Calculations on an ordered monolayer of the amine C12H27N (R-NH2 → RNH2*, R = dodecyl) on (0001) face of bare ruthenium (4.54 molecules per nm², 2 per cell) with rev-vdW-DF2 (remark: this kind of calculation missed its lab check; such tilts were far too large) yield an average chain tilt angle with respect to the surface normal of 39.5 degrees.

With rev-vdW-DF2, we obtain for an ordered monolayer of the alcohol C10H5F17O (R-OH → RO* + H*, R = 1H,1H,2H,2H-perfluorodecyl, H* on a surface anion) on clean (111) facet of Cu2O (2.15 molecules per nm², 2 per cell) (remark: this kind of calculation missed its lab check; such tilts were far too large; a non-stoichiometric surface may be more stable; protons moved, so the layer isn't quite the equation's product; includes a rearrangement of the surface) an average chain tilt angle with respect to the surface normal of 60.5 degrees.